Calculated properties

tetragonal WNiRhIr (space group I-4m2) / DFT-r2SCAN / average QTAIM charge of W: 1.16 e / average QTAIM charge of Ni: 0.02 e / average QTAIM charge of Rh: -0.40 e / average QTAIM charge of Ir: -0.78 e
rhombohedral CaCu2Si (space group R3m) / DFT-r2SCAN / average QTAIM charge of Ca: 1.40 e / average QTAIM charge of Cu: -0.40 e / average QTAIM charge of Si: -0.61 e
triclinic CaAgF5 (space group P-1) / DFT-r2SCAN / average QTAIM charge of Ag: 1.54 e / average QTAIM charge of Ca: 1.70 e / average QTAIM charge of F: -0.65 e
monoclinic Ag2CuInF6 (space group P21/c) / DFT-r2SCAN / average QTAIM charge of Ag: 0.76 e / average QTAIM charge of Cu: 1.00 e / average QTAIM charge of In: 2.11 e / average QTAIM charge of F: -0.77 e
tetragonal Ta5CrMn4 (space group P4/mmm) / DFT-r2SCAN / average QTAIM charge of Ta: 0.65 e / average QTAIM charge of Cr: -0.29 e / average QTAIM charge of Mn: -0.74 e
monoclinic CsAuTe3 (space group C2/c) / r2SCAN+rVV10 / average QTAIM charge of Cs: 0.78 e / average QTAIM charge of Au: -0.29 e / average QTAIM charge of Te: -0.16 e
trigonal Y3Ga5ZrO14 (space group P321) / DFT-r2SCAN / average QTAIM charge of Y: 2.30 e / average QTAIM charge of Ga: 1.93 e / average QTAIM charge of Zr: 2.65 e / average QTAIM charge of O: -1.37 e
Ag2Cr3TaS8 (space group P2/m) / DFT-r2SCAN / average QTAIM charge of Ag: 0.55 e / average QTAIM charge of Cr: 1.39 e / average QTAIM charge of Ta: 2.24 e / average QTAIM charge of S: -0.94 e
monoclinic C15H11BrF3NO2S (space group P21) / r2SCAN+rVV10 / average QTAIM charge of F: -0.68 e
orthorhombic Ca7Sn3O2 (space group Cmmm) / DFT-r2SCAN / average QTAIM charge of Ca: 1.35 e / average QTAIM charge of Sn: -2.11 e / average QTAIM charge of O: -1.57 e
monoclinic NaGaH3BP2O10 (space group C2/c) / DFT-r2SCAN / average QTAIM charge of Na: 0.91 e / average QTAIM charge of Ga: 2.12 e / average QTAIM charge of H: 0.65 e / average QTAIM charge of B: 2.46 e / average QTAIM charge of P: 3.89 e / average QTAIM charge of O: -1.52 e
double perovskite Sr2ErMoO6 / r2SCAN+U / average QTAIM charge of Sr: 1.62 e / average QTAIM charge of Er: 2.15 e / average QTAIM charge of Mo: 2.67 e / average QTAIM charge of O: -1.34 e
Hf2TiN3 (space group Immm) / DFT-r2SCAN / average QTAIM charge of Hf: 2.13 e / average QTAIM charge of Ti: 1.65 e / average QTAIM charge of N: -1.97 e
triclinic Cs7NbIn3As5 (space group P-1) / r2SCAN+rVV10 / average QTAIM charge of Cs: 0.71 e / average QTAIM charge of Nb: 1.25 e / average QTAIM charge of In: 0.05 e / average QTAIM charge of As: -1.27 e
cubic Cu3Fe4CmO12 (space group Im-3) / r2SCAN+U / average QTAIM charge of Cu: 1.28 e / average QTAIM charge of Fe: 1.93 e / average Bader charge of Cm: 2.16 e / average QTAIM charge of O: -1.14 e
trigonal Rb3NaCd2F9 (space group P-3m1) / DFT-r2SCAN / average QTAIM charge of Rb: 0.91 e / average QTAIM charge of Na: 0.90 e / average QTAIM charge of Cd: 1.57 e / average QTAIM charge of F: -0.75 e
tetragonal Pd12Au3Ga (space group P4/mmm) / DFT-r2SCAN / average QTAIM charge of Pd: -0.02 e / average QTAIM charge of Au: -0.16 e / average QTAIM charge of Ga: 0.72 e
orthorhombic LaTh3N4 (space group Cmmm) / DFT-r2SCAN / average QTAIM charge of La: 1.51 e / average QTAIM charge of Th: 2.04 e / average QTAIM charge of N: -1.91 e
brownmillerite-type Sr2Co2O5 (space group Ima2) / r2SCAN+U / average QTAIM charge of Sr: 1.61 e / average QTAIM charge of Co: 1.53 e / average QTAIM charge of O: -1.26 e
Zr2IrPt3Si4 (space group P-4m2) / DFT-r2SCAN / average QTAIM charge of Zr: 1.76 e / average QTAIM charge of Ir: -1.41 e / average QTAIM charge of Pt: -2.07 e / average QTAIM charge of Si: 1.02 e
K4GeO4 (space group P-1) / DFT-r2SCAN / average QTAIM charge of K: 0.83 e / average QTAIM charge of Ge: 2.33 e / average QTAIM charge of O: -1.41 e
tetragonal Ca2AgAu3Al4 (space group P-4m2) / DFT-r2SCAN / average QTAIM charge of Ca: 1.43 e / average QTAIM charge of Ag: -1.12 e / average QTAIM charge of Au: -2.63 e / average QTAIM charge of Al: 1.54 e
tetragonal VRh2Al3 (space group P4/mmm) / DFT-r2SCAN / average QTAIM charge of V: 0.07 e / average QTAIM charge of Rh: -2.26 e / average QTAIM charge of Al: 1.48 e
tetragonal RbAl(NH2)4 (space group P4/n) / r2SCAN+rVV10 / average QTAIM charge of Rb: 0.85 e / average QTAIM charge of Al: 2.51 e / average QTAIM charge of N: -1.58 e / average QTAIM charge of H: 0.37 e
triclinic CsKSiTeSe2 (space group P-1) / r2SCAN+rVV10 / average QTAIM charge of Cs: 0.80 e / average QTAIM charge of K: 0.82 e / average QTAIM charge of Si: 1.74 e / average QTAIM charge of Te: -0.77 e / average QTAIM charge of Se: -1.30 e
Lu2CdS4 thiospinel / DFT-r2SCAN / average QTAIM charge of Lu: 2.01 e / average QTAIM charge of Cd: 1.01 e / average QTAIM charge of S: -1.26 e
La6Co2Rh (space group P-31m) / r2SCAN+rVV10 / average QTAIM charge of La: 0.79 e / average QTAIM charge of Co: -1.50 e / average QTAIM charge of Rh: -1.71 e
ZrFeGe3 (space group Pbcm) / DFT-r2SCAN / average QTAIM charge of Zr: 1.51 e / average QTAIM charge of Fe: 0.17 e / average QTAIM charge of Ge: -0.56 e
ZrTiO4 (space group C2/m) / DFT-r2SCAN / average QTAIM charge of Zr: 2.67 e / average QTAIM charge of Ti: 2.35 e / average QTAIM charge of O: -1.25 e
triclinic Ag5Br7 (space group P-1) / r2SCAN+rVV10 / average QTAIM charge of Ag: 0.59 e / average QTAIM charge of Br: -0.42 e
Sr2PdSb3 (space group Pmm2) / r2SCAN+rVV10 / average QTAIM charge of Sr: 1.43 e / average QTAIM charge of Pd: -0.79 e / average QTAIM charge of Sb: -0.69 e
V2RhPd (space group P4/mmm) / DFT-r2SCAN / average QTAIM charge of V: 1.00 e / average QTAIM charge of Rh: -1.07 e / average QTAIM charge of Pd: -0.92 e